Simulation summary

formula  space group  system  theory  remark  result
MAX-phase GaV2C  -  -  r2SCAN meta-GGA  -  net spin moment 0.00 μ_B/atom
Ru3Sr4O10  #64  -  r2SCAN meta-GGA  -  ρ 6.20 g/cm³; signed distance to the hull of all other phases (positive above) -1 meV/atom; atomization energy per atom 5.38 eV per atom; density of states at the Fermi level 0.16 per eV per atom
FeB-type YNi  Pnma  -  r2SCAN meta-GGA  -  modulus of rigidity 24 GPa; modulus of elasticity in tension 65 GPa
MgCu5O8  #119  -  r2SCAN+U  -  ρ 5.54 g/cm³; signed distance to the hull of all other phases (positive above) 95 meV/atom
GaZnPS  #160  -  HSE06 hybrid DFT  -  computed direct band gap 2.85 eV; computed band gap in the presence of spin-orbit coupling 2.75 eV
CoCaN  #131  -  r2SCAN meta-GGA  not an altermagnet  current spin polarization along the optimal direction 0.00 %; maximum altermagnetic spin splitting 0.00 eV; mean altermagnetic spin-splitting energy ⟨ΔE⟩ 0.000 eV
Co2PS3(001) surface  #4  -  r2SCAN meta-GGA  -  specific surface energy 0.59 J/m^2
Ga4CuMn5  #123  -  r2SCAN meta-GGA  -  bulk elastic modulus 100 GPa
KLi2Sb  Pmmn  -  r2SCAN+rVV10  -  V/N 27.0 Å^3/atom
Mg2Ge2AsP3  #5  -  r2SCAN meta-GGA  -  ρ 3.31 g/cm³; signed distance to the hull of all other phases (positive above) 9 meV/atom; atomization energy per atom 3.41 eV per atom
Sr3CaS4  Cmmm  -  r2SCAN meta-GGA  -  net spin moment 0.00 μ_B/atom
Al2LiTe3I  #8  -  r2SCAN+rVV10  -  ρ 4.19 g/cm³; signed distance to the hull of all other phases (positive above) 20 meV/atom; atomization energy per atom 3.33 eV per atom
brizziite (sodium antimonate)  -  ion: Na, by: vacancy, directions: 1  a search for hops corrected in HSE06 (with a learned potential, which alone relaxed some or all structures)  -  E_m(V_Na) along the lowest-barrier path (HSE06) 0.37 eV
strontium selenogallate  #66  -  r2SCAN meta-GGA  -  ρ 4.73 g/cm³; signed distance to the hull of all other phases (positive above) 6 meV/atom; atomization energy per atom 3.75 eV per atom
HfMoN2  P63/mmc  -  HSE06 hybrid DFT  -  net spin moment 0.00 μ_B/atom
AlTa6Sb(210) surface  #200  -  r2SCAN meta-GGA  -  specific surface energy 2.28 J/m^2